Within CAM-B3LYP, Zn3S2Te (space group P63mc) is found to have a theoretical minimum direct energy gap of 3.762 eV.
Within PET-OMAD-S (machine-learned potential), tetragonal La4Ni6Au2SiGe7 (space group I-42m) is found to have a V/N of 17 Å³/atom.
Within HSE06, MgZnGa (space group P63/mmc) is found to have a stiffness matrix element C33 of 63.65 GPa, a stiffness matrix element C44 of 10.04 GPa, a ν_VRH of 0.374, a polycrystalline longitudinal elastic wave velocity v_l of 3.969 km/s, a polycrystalline shear wave velocity of 1.782 km/s and a Θ_D (elastic) of 229.0 K.
tetragonal HfZr2Ag (space group P4/mmm) (-1% biaxial strain parallel to (110)) was studied in r2SCAN, where its strain along the (110) plane normal equals 1.145 %.